We ran DFT (LDA) on La2InH in P4/nmm and found that its shear modulus is 22 GPa and its Young's modulus is 58 GPa. We ran PBE0 on F₃P in Pnma, no. 62 and found that its formation energy is -2.47 eV/atom. When Ta8MoGa2Sn in C2/c is calculated with DFT-r2SCAN, the magnetic moment is 0.00 μB/atom. When Ba₈O₂₄Pb₂Sb₃Sn₃ in Pm3̄m, no. 221 (wavelength: 555, thickness: 200) is calculated with DFT-r2SCAN, the redness a* is 1, the yellowness b* is 6, the chroma C* is 6, the share of sunlight that a flat surface absorbs is 84 %, the transmittance of daylight through a film 200 nm thick is 5 % and the width of the hyperbolic range of photon energy is 0.00 eV. We ran DFT-r2SCAN on CaCo₂H₁₂Mg₃ in P4̄m2, no. 115 and found that its density is 2.94 g/cm³, its energy above competing phases is 46 meV/atom, its cohesive energy is 2.79 eV/atom and its states at Fermi level is 0.12 per eV per atom. When Bi₂S₃ in P3̄m1, no. 164 is calculated with optB88-vdW, the density is 6.30 g/cm³ and the energy above competing phases is 19 meV/atom. In experiments on Bi2S3 (Pnma), the density is 6.73 g/cm³. We ran DFT-r2SCAN on KMoO₃ in Pm3̄m, no. 221 and found that its width of the clear window above the lowest plasmon is 1.18 eV, its width of the hyperbolic range of photon energy is 0.00 eV, its chroma C* is 77, its lightness L* is 53, its redness a* is 68 and its yellowness b* is 35. When CdRhSr₂ in Fm3̄m, no. 225 is calculated with DFT-r2SCAN, the width of the hyperbolic range of photon energy is 0.00 eV, the chroma C* is 6, the lightness L* is 80, the redness a* is 4, the yellowness b* is 5 and the least plasma energy over polarisations is 4.92 eV. When Cs₂Cu₂In₂Te₅ in I4̄, no. 82 is calculated with r2SCAN+rVV10, the formation energy is -0.59 eV/atom. When corundum-type Mg4Ta2O9 in P-3c1 is calculated with Boltzmann equation in r2SCAN, the share of the lattice thermal conductivity that is tunnelling between modes at 300 K by the Boltzmann equation in r2SCAN is 6.70 %, the ratio of the best direction's lattice thermal conductivity to the worst's at 300 K by the Boltzmann equation in r2SCAN is 1.12, the lattice thermal conductivity in its worst direction at 300 K by the Boltzmann equation in r2SCAN is 7.52 W/(m K), the mean width of the phonons, as a share of their frequency, at 300 K by the Boltzmann equation in r2SCAN is 1.62 %, the mean lattice thermal conductivity at 300 K by the Boltzmann equation in r2SCAN is 7.82 W/(m K) and the mean lattice thermal conductivity in r2SCAN at 300 K in grains of 20 nm is 2.6 W/(m K). We ran DFT-HSE06 on Cs2InPO4 in P213 and found that its magnetic moment is 0.00 μB/atom. We ran DFT-r2SCAN on Al₁₀Rh₃Si₄Sr₂ in I4/mmm, no. 139 and found that its formation energy is -0.60 eV/atom. When GeS₄Sn₃ in R3, no. 146 is calculated with r2SCANh, the formation energy is -0.38 eV/atom. When S₅Sn₄Sr₃ in R3̄m, no. 166 is calculated with r2SCAN+rVV10, the formation energy is -1.33 eV/atom. We ran r2SCAN with the gap of HSE06, with independent particles on anti-K2NiF4-type Bi₂Ca₄O and found that its film's extinction coefficient k at 365 nm is 1.75 and its film's refractive index n at 365 nm is 3.51. When the (010) surface of TlCu3In6SiTe13 in P1 is calculated with r2SCAN+rVV10 (remark: may be polar), the surface energy is 0.50 J/m2. When B₃Ru₇ in P6₃mc, no. 186 is calculated with DFT-r2SCAN, the bulk modulus is 313 GPa. When As₂RbRh₂ in I4/mmm, no. 139 is calculated with DFT-r2SCAN, the density is 6.48 g/cm³, the energy above competing phases is -132 meV/atom, the cohesive energy is 4.18 eV/atom and the states at Fermi level is 0.30 per eV per atom. When SrHfO3 in R-3c is calculated with DD-r2SCANH with spin-orbit coupling, the theoretical band gap is 6.80 eV. Experimentally, SrHfO3 (cubic perovskite, Pm-3m) has a band gap of 6.1 eV. We ran DFT-r2SCAN on HfO₄Pt in P2/m, no. 10 and found that its density is 8.89 g/cm³, its energy above competing phases is 113 meV/atom and its cohesive energy is 6.00 eV/atom. When Ba₂HfO₆Ta(110) surface in Fm3̄m, no. 225 is calculated with DFT-r2SCAN, the work function is 3.52 eV. We ran DFT-PBEsol on N₇NbZr₆ in R3̄, no. 148 and found that its shear modulus is 158 GPa and its Young's modulus is 399 GPa. We ran G0W0 from r2SCAN, with spin-orbit coupling where it matters, at 300 K on AlGeO3 in P-31m and found that its density-of-states mass of the holes by G0W0 is 0.78 mₑ. When Li₄Lu₄Na₂O₉ in C2/m, no. 12 is calculated with DFT-HSE06, the volume is 12.4 Å³/atom.